Computed values

TiNb3Ni4 intermetallic in I4mm / TM (remark: doubtful: it includes the strain energy of another functional's geometry) / alloy formation enthalpy from the P4/nmm parent compounds TiNi and NbNi: -32.07 meV per atom